With DFT (PBEsol), we obtain for the band of the Si-O stretch of O bonded to Hf and Si (mixed with the bend of OH bonded to Hf and Si; the higher in wavenumber of 2 such; one mode per cell) at the reacting site after the step O-H* + O-Hf(OH)3* → (O)2Hf(OH)2* + H2O (earlier: HfCl4 binds at O-H and loses Cl as HCl, then H2O replaces the grafted group's Cl with OH, releasing HCl (three times)) on amorphous SiO2 with 4.1 OH per nm² (1.5 nm² cell) (remark: not checked against measurements; one small patch, and a learned potential made the glass; the product may have lower forms; rough, from few k-points) an IR band intensity per simulation cell (sum over both field directions parallel to the surface) of 33 km/mol.

Calculations on the H-decorated V_P near the interface of In₀.₅Ga₀.₅As grown pseudomorphically on InP(001) (in the InP, 2.3 Å away from interface 1) with HSE06 hybrid DFT (remark: one site in one model; this method missed its lab check) yield a Fermi-contact term A_iso for In-115, atom of highest spin density, q = +1 of 2734.2 MHz.

With r²SCAN+rVV10, we obtain for the band of the bend of OH bonded to Al and Hf (mixed with the Al-C stretch of CH3 bonded to Al and Hf; the lower in wavenumber of 2 such; one mode per cell) at the reacting site after the step O-H* + AlMe3 → O-AlMe2* + CH4 on hydroxylated monoclinic HfO2(-111), with 2.3 terminal OH and 2.3 bridging OH per nm² (1.3 nm² cell) (remark: the product may have lower forms) a portion of the band attributable to the stated motion of 55 %.

With HSE06 hybrid DFT, we obtain for As on Si's site next to Cl on C's site in 4H-SiC (space group P63mc) (on the hexagonal site of Si and the quasi-cubic site of C, net spin 1 μB at charge +3 and 0 μB at charge +2) (remark: the pair isn't bound at some charges; such barriers missed their lab check, and real ones can be far lower) a classical barrier for hole capture at charge state +2 (configuration-coordinate diagram) of 0.06 eV and an E_b (Marcus), hole capture, q = +2 of 0.06 eV.

With LAK ΔSCF on r²SCAN geometries, we obtain for a Zn atom (neighbours O at 2.00, 2.08 and 2.19 Å; H at 1.69 Å; nearest metal Zn at 2.71 Å; 1.69 Å from the defect) at an O vacancy with one H 2.8 Å away (charge -1; as H on metal; the missing O was bonded to 1 Ga and 2 Zn; the metals nearest to the vacant site are Zn at 1.5 Å, Ga at 1.6 Å, Zn at 1.9 Å, Zn at 3.2 Å and Zn at 3.5 Å) in amorphous ternary oxide containing gallium and zinc in a mole ratio of 1 to 5 (remark: not checked against measurements; a learned potential made the glass; metals trap two of the electrons, and in HSE06 such forms are almost never as stable as charge +1; without the cell's charged background, about 0.2 eV higher per unit of positive charge) a Zn 2p binding energy relative to the average for zinc in the defect-free film of 0.13 eV.

With r²SCAN+rVV10 on rev-vdW-DF2 geometries, we obtain for an ordered monolayer of the thiol C18H38S (R-SH → RS* + ½ H2, R = octadecyl) on clean W(110) (packing density 4.72 molecules/nm², 1 per supercell) (remark: this kind of calculation missed its lab check; such changes were mostly too negative) a work function shift ΔΦ on coating of -2.27 eV.

Calculations on interstitial C at the asymmetric 52.2° grain boundary (3 -4 0)/(2 -11 10) (Σ75) in fcc Ir (site ranked 113 of 160 from the most stable by a learned potential, 0.9 solute atoms per nm²) with PBEsol + Landauer transport (remark: the same calculation in r2SCAN missed its lab check on pure metals' clean boundaries) yield an excess specific resistance relative to the clean boundary of 0.055 fΩ m², a Sharvin-corrected specific resistance of 0.628 fΩ m², a mean reflection coefficient for electrons arriving from the (3 -4 0) grain of 56.5 %, a mean reflection coefficient for electrons arriving from the (2 -11 10) grain of 55.9 % and an area-normalized Landauer conductance of 0.8954 ×10¹⁵ S/m².

With optB88-vdW//rev-vdW-DF2, we obtain for the reaction Ru(tmm)(CO)3* → Ru(CO)3* + tmm* on Ru(10-15) precovered with 8.9 CO per nm² (1.69 nm² cell, tmm: trimethylenemethane) (remark: the same calculation in rev-vdW-DF2 missed its lab check on clean surfaces' barriers; the saddle has no imaginary mode on a rigid slab) a saddle-point energy with respect to the gaseous reactant of -1.83 eV.

Calculations on the Al(CH₃)I₂* → Al(CH₃)I* + I* step on the (001) face of Al/Cu-terminated η2-CuAl, indexed with b < c < a with RPBE//rev-vdW-DF2 (remark: the saddle has no imaginary mode on a rigid slab) yield an E_a from the adsorbed reactant of 0.35 eV and a saddle-point energy with respect to the gaseous reactant of -0.94 eV.

With r2SCAN meta-GGA, we obtain for an O atom (bonded to 3 In and 1 Zn; 3.19 Å from the defect) at an O vacancy (charge +2; the missing O was bonded to 4 In; nearest metals In at 2.3 Å, In at 2.5 Å, In at 2.6 Å, In at 2.9 Å and In at 3.2 Å) in amorphous 3:2:1 indium-gallium-zinc oxide (remark: not checked against measurements; a learned potential made the glass; without the cell's charged background, about 0.2 eV higher per unit of positive charge; with the core hole its sign may differ) an initial-state O 1s core-level shift (CLS) from the mean O binding energy in the defect-free film of 0.46 eV and an initial-state oxygen 1s core-electron binding energy minus that of the same atom without the defect of 0.20 eV.

With HSE06 hybrid DFT, we obtain for a silver atom occupying a silicon lattice site in zinc-blende SiGe (an ordered alloy, charge -2, spin 1/2, about C1 symmetry, nucleus: Si with 4 Ge at 2.40 to 2.41 Å, 6.01 Å from the atom with the most spin) (remark: the isotropic part lacks core polarization) a smallest-magnitude principal value of the ²⁹Si hyperfine tensor of -21.1 MHz, a ²⁹Si A-tensor principal component of second-largest magnitude of -22.4 MHz and a ²⁹Si HF tensor principal value A_ii (largest in magnitude) of -34.0 MHz.

With harmonic transition-state theory on rev-vdW-DF2, we obtain for Si₂H₆(a) → 2 SiH₃(a) over the Si/Ti-terminated Ti₅Si₃(0001) facet (remark: this method missed its lab check on barriers; the program warned about an electronic state; it probably has a faster way to split; no saddle, as the path falls straight to the products) a log10 of the forward rate coefficient in s⁻¹ at 200 °C of 11.9, a log10 of the forward rate coefficient in s⁻¹ at 300 °C of 11.7, a log10 of the forward rate coefficient in s⁻¹ at 400 °C of 11.7, a log10 of the reverse reaction rate per site in s⁻¹ at unit coverages and 300 °C of -2.4 and a log10 of the probability of reaction per surface impingement from the gas at 300 °C of 0.0.

Calculations on CH₄ on a clean Ge(111) slab with a (2×2) adatom–rest-atom structure (molecular adsorbate, areal density 0.60 nm⁻²) with r²SCAN+rVV10 yield a net Bader charge of the adsorbate of -0.02 e and a change in vacuum level on adsorption of -0.03 eV.

With r2SCAN meta-GGA, we obtain for the 10 O atoms (those within 4 Å of the defect) at interstitial H (charge -1; as H on metal; nearest metals Zn at 1.6 Å, Ga at 1.8 Å, In at 2.8 Å, In at 3.1 Å and In at 3.3 Å) in amorphous In-Ga-Zn oxide (In:Ga:Zn = 2:1:2) (remark: not checked against measurements; a learned potential made the glass; usually not the lowest form at this charge; without the cell's charged background, about 0.2 eV higher per unit of positive charge) a mean initial-state ΔE_B(O 1s) relative to the same atoms with no defect of -0.22 eV.

With r2SCAN meta-GGA, we obtain for a defect pair of a carbon atom occupying an arsenic lattice site and an arsenic vacancy in cubic aluminium arsenide (charge 0, Cs symmetry, local vibrational mode: the 8th highest of 11 found about its light atoms, mostly of atoms other than the defect's C, in a phonon gap) (remark: its lab check passed, but had no case like this; the defect has a further local mode, which wasn't calculated) a harmonic vibrational frequency of 290 1/cm.

Calculations on a C atom (in C3H9Si; bonded to 3 H and Si; one of 2 alike) of reacted SiMe3Cl (split into C3H9Si (on O and Y) and Cl (on Y)) on bare (111) surface of cubic bixbyite Y₂O₃ (areal coverage of 0.52 per square nanometer) with HSE06 ΔSCF on r²SCAN+rVV10 geometries (remark: its lab check passed, but had no case like this; other products may be lower) yield a C 1s core-level binding energy (CLBE, from the surface's pre-adsorption vacuum level, aligned to one measured peak) of 288.93 eV.